Calculated properties

tetragonal NbAsO5 (space group P4/nmm, tetragonal), on the lattice of NbPO5 / DFT-r2SCAN / effective mass of electrons 1.05 m₀
monoclinic Al2GaInN4 (space group Pm, monoclinic) / DFT-r2SCAN / effective mass of electrons 0.22 m₀
tetragonal PbCsBr2Cl (space group P4/mmm, tetragonal), -0.8% biaxial strain in the (100) plane / DFT-PBEsol / effective mass of electrons 0.19 m₀
monoclinic Al2Ga2AsSb3 (space group Pm, monoclinic) / DFT-r2SCAN / effective mass of electrons 0.10 m₀
Sb2SeTe2, sheet, +2.4% biaxial strain in its plane / DFT-PBE / effective mass of electrons 0.10 m₀
monoclinic Al2GaInO6 (space group Cm, monoclinic), +3% biaxial strain in the (010) plane / DFT-PBEsol / effective mass of electrons 0.28 m₀
InBN2 (space group R3m) / DFT-r2SCAN / effective mass of electrons 0.19 m₀
tetragonal SnTiPb2O6 (space group I4/m, tetragonal) / DFT (LDA) / effective mass of electrons 0.31 m₀